Simulation summary

Q: What does r2SCAN give for WAlF6 (space group Fm-3m)?
A: The V/N is 14.2 Å^3/atom.